compound & case & method & remark & result \\
\hline
an As dangling bond (backed by one Al, one Ga and one In) near the interface of Al2O3 on As-terminated In0.5Ga0.5As(001) & 1.0 Å into the In0.5Ga0.5As from interface 2, the lower As-terminated (001) face of In0.5Ga0.5As against Al2O3, total charge 0, reaction: As• + H2 → As-H + H & LC-ωPBE + transition-state theory with a kT/h prefactor & one path at one site in one model; the dangling bond's spin starts on another atom; the released atom ends up bonded, not free; not checked against measurements & log10 of the zero-point-corrected forward rate per second (at 125 °C) 0.2; log10 of the zero-point-corrected forward rate per second (at 400 °C) 5.6; log10 of the zero-point-corrected reverse rate per second (at 125 °C) 6.7; log10 of the zero-point-corrected reverse rate per second (at 400 °C) 9.5 \\
regular O site near the interface between amorphous InGaZnO4 and amorphous Al2O3 on top of it & 2.4 Å into the amorphous InGaZnO4 from interface 1, total charge +1, reaction: O-H → H on another O, sought towards the channel's middle & HSE06 + transition-state theory with a kT/h prefactor & one path at one site in one model; may include a change elsewhere in the stack; not checked against measurements & log10 of the zero-point-corrected forward rate per second (at 125 °C) 10.3; log10 of the zero-point-corrected forward rate per second (at 400 °C) 11.6 \\
a Si dangling bond (backed by two C and one N) near the interface of nitrided SiO2 on 4H-SiC(11-20) & 0.6 Å into the 4H-SiC from interface 2, total charge 0, reaction: Si• + HF → Si-F + H & HSE06 + transition-state theory with a kT/h prefactor & one path at one site in one model; not checked against measurements & log10 of the zero-point-corrected forward rate per second (at 125 °C) 4.8; log10 of the zero-point-corrected forward rate per second (at 400 °C) 8.4; log10 of the zero-point-corrected reverse rate per second (at 125 °C) -8.9; log10 of the zero-point-corrected reverse rate per second (at 400 °C) 0.3 \\
O vacancy near the amorphous SiO2/amorphous InGaZnO4 interface (model 2) & 0.5 Å into the amorphous InGaZnO4 from interface 2, total charge 0, reaction: among the atoms of the O vacancy + H2, a step that breaks In-Si, Zn-O and H-H and forms In-O, In-O, In-O, In-H, Zn-O, Zn-O and Si-H & HISS + transition-state theory with a kT/h prefactor & one path at one site in one model; a more direct path may be much lower; not checked against measurements & log10 of the zero-point-corrected forward rate per second (at 125 °C) -2.6; log10 of the zero-point-corrected forward rate per second (at 400 °C) 4.0; log10 of the zero-point-corrected reverse rate per second (at 125 °C) -14.6; log10 of the zero-point-corrected reverse rate per second (at 400 °C) -3.1 \\
near-interface Si dangling bond (back bonds: 2 Si, 1 O) in SiO2 on Si(001) & 1.2 Å into the Si from interface 1, total charge 0, reaction: Si-H → bare Si + H in a nearby bond & HISS + transition-state theory with a kT/h prefactor & one path at one site in one model; the same calculation in HSE06 missed its lab check & log10 of the zero-point-corrected forward rate per second (at 125 °C) -26.9; log10 of the zero-point-corrected forward rate per second (at 400 °C) -10.4; log10 of the zero-point-corrected reverse rate per second (at 125 °C) 6.0; log10 of the zero-point-corrected reverse rate per second (at 400 °C) 9.1 \\
an N vacancy near the interface of Si3N4 on the polar faces of Al0.25Ga0.75N & 3.4 Å into the amorphous Si3N4 from interface 1, the metal face, (0001), of Al0.25Ga0.75N against Si3N4, total charge +2, reaction: H in the N vacancy → the vacancy + H on a nearby anion & HISS + transition-state theory with a kT/h prefactor & one path at one site in one model; not checked against measurements & log10 of the zero-point-corrected forward rate per second (at 125 °C) -8.5; log10 of the zero-point-corrected forward rate per second (at 400 °C) 0.5; log10 of the zero-point-corrected reverse rate per second (at 125 °C) -11.2; log10 of the zero-point-corrected reverse rate per second (at 400 °C) -1.1 \\
a Si dangling bond (backed by two Si and one Ge) near the interface of SiO2 on Si0.75Ge0.25(110) strained to Si & 0.8 Å into the Si0.75Ge0.25 from interface 2, total charge 0, reaction: Si• + H2 → Si-H + H & r2SCAN+rVV10 + transition-state theory with a kT/h prefactor & one path at one site in one model; the released atom ends up bonded, not free; the same calculation in HSE06 missed its lab check & log10 of the zero-point-corrected forward rate per second (at 125 °C) 1.9; log10 of the zero-point-corrected forward rate per second (at 400 °C) 6.6; log10 of the zero-point-corrected reverse rate per second (at 125 °C) 10.8; log10 of the zero-point-corrected reverse rate per second (at 400 °C) 11.9 \\
O vacancy near the interface in HfO2/SiO2/Si(001) & 0.3 Å into the Si from interface 1, the upper (001) face of Si against SiO2, total charge 0, reaction: Si-Si + H2O → Si-OH + H-Si & r2SCAN + transition-state theory with a kT/h prefactor & one path at one site in one model; not checked against measurements & log10 of the zero-point-corrected forward rate per second (at 125 °C) -25.7; log10 of the zero-point-corrected forward rate per second (at 400 °C) -9.7; log10 of the zero-point-corrected reverse rate per second (at 125 °C) -6.8; log10 of the zero-point-corrected reverse rate per second (at 400 °C) 1.5 \\
•Si≡N3 defect near the interface of Si3N4 on polar-face GaN & 1.0 Å into the amorphous Si3N4 from interface 2, the N face, (000-1), of GaN against Si3N4, total charge 0, reaction: Si-H + H′2 → Si-H′ + HH′ & r2SCAN+rVV10 + transition-state theory with a kT/h prefactor & one path at one site in one model; not checked against measurements & log10 of the zero-point-corrected forward rate per second (at 125 °C) -8.2; log10 of the zero-point-corrected forward rate per second (at 400 °C) 0.6; log10 of the zero-point-corrected reverse rate per second (at 125 °C) -17.9; log10 of the zero-point-corrected reverse rate per second (at 400 °C) -5.1 \\
threefold-coordinated Si atom with one dangling bond and three Si neighbours, near the interface between HfO2 and Si(001) & 0.7 Å into the Si from interface 2, the lower (001) face of Si against HfO2, total charge 0, reaction: Si• + H2O → Si-OH + H & HISS + transition-state theory with a kT/h prefactor & one path at one site in one model; the molecule starts bonded to another atom; the released atom ends up bonded, not free; an end point may not be fully relaxed; more than one step, with one saddle converged; not checked against measurements & log10 of the zero-point-corrected forward rate per second (at 125 °C) 8.5; log10 of the zero-point-corrected forward rate per second (at 400 °C) 10.5 \\
Si2N2O layer on Si(001) & Si dangling bond (backed by three Si, a centre of the Pb family) near the interface, 0.8 Å into the Si from interface 1, total charge 0, reaction: Si-H + H′2 → Si-H′ + HH′ & HSE06 + transition-state theory with a kT/h prefactor & one path at one site in one model; this method missed its lab check & log10 of the zero-point-corrected forward rate per second (at 125 °C) -16.9; log10 of the zero-point-corrected forward rate per second (at 400 °C) -4.5; log10 of the zero-point-corrected reverse rate per second (at 125 °C) -18.2; log10 of the zero-point-corrected reverse rate per second (at 400 °C) -5.2 \\
Si dangling bond bonded to two Si atoms and one Ge atom near the interface of a HfO2/SiO2 gate stack on strained Si0.75Ge0.25(001), Si0.75Ge0.25 at the in-plane lattice constant of Si & 0.4 Å into the Si0.75Ge0.25 from interface 1, the upper (001) face of Si0.75Ge0.25 against SiO2, total charge +1, reaction: Si-H + H in a bond of the channel → bare Si + H2 & r2SCAN + transition-state theory with a kT/h prefactor & one path at one site in one model; the reactants have a lower arrangement; the same calculation in HSE06 missed its lab check & log10 of the zero-point-corrected forward rate per second (at 125 °C) 2.9; log10 of the zero-point-corrected forward rate per second (at 400 °C) 7.2 \\
missing O atom near the interface of amorphous Al2O3 with amorphous In3GaZn2O8 & 1.4 Å into the amorphous Al2O3 from interface 2, total charge +2, reaction: H in the O vacancy + H on a nearby anion → the vacancy + H2 & r2SCAN + transition-state theory with a kT/h prefactor & one path at one site in one model; the reactants have a lower arrangement; not checked against measurements & log10 of the zero-point-corrected forward rate per second (at 125 °C) -0.9; log10 of the zero-point-corrected forward rate per second (at 400 °C) 5.0 \\
O vacancy near the interface of amorphous Al2O3 on bixbyite In2O3(001) & 4.8 Å into the bixbyite In2O3 from interface 2, total charge +1, reaction: H in the O vacancy → the vacancy + H on a nearby anion & r2SCAN + transition-state theory with a kT/h prefactor & one path at one site in one model; not checked against measurements & log10 of the zero-point-corrected forward rate per second (at 125 °C) -6.3; log10 of the zero-point-corrected forward rate per second (at 400 °C) 1.8; log10 of the zero-point-corrected reverse rate per second (at 125 °C) 4.3; log10 of the zero-point-corrected reverse rate per second (at 400 °C) 8.1 \\
Si4O5N2 layer on Si(001) & Si dangling bond (backed by three Si, a centre of the Pb family) near the interface, 0.9 Å into the Si from interface 1, total charge 0, reaction: Si-H → bare Si + H on a nearby anion & HSE06 + transition-state theory with a kT/h prefactor & one path at one site in one model; the bonds that change differ from those named; this method missed its lab check & log10 of the zero-point-corrected forward rate per second (at 125 °C) -11.6; log10 of the zero-point-corrected forward rate per second (at 400 °C) -1.3; log10 of the zero-point-corrected reverse rate per second (at 125 °C) 3.6; log10 of the zero-point-corrected reverse rate per second (at 400 °C) 7.7 \\
missing O atom near the interface of amorphous HfO2 with amorphous InGa3Zn2O8 & 0.7 Å into the amorphous InGa3Zn2O8 from interface 1, total charge +2, reaction: H in the O vacancy + H on a nearby anion → the vacancy + H2 & HSE06 + transition-state theory with a kT/h prefactor & one path at one site in one model; the H2 is bound to the site; the reactants have a lower arrangement; not checked against measurements & log10 of the zero-point-corrected forward rate per second (at 125 °C) -0.2; log10 of the zero-point-corrected forward rate per second (at 400 °C) 5.4 \\
a regular Zn-O bond near the interface of amorphous HfO2 on amorphous InGaZnO4 & 0.4 Å into the amorphous HfO2 from interface 1, total charge 0, reaction: Zn-O + H2O → Zn-OH + H-O & r2SCAN + transition-state theory with a kT/h prefactor & one path at one site in one model; not checked against measurements & log10 of the zero-point-corrected forward rate per second (at 125 °C) -2.8; log10 of the zero-point-corrected forward rate per second (at 400 °C) 3.9; log10 of the zero-point-corrected reverse rate per second (at 125 °C) -4.8; log10 of the zero-point-corrected reverse rate per second (at 400 °C) 2.7 \\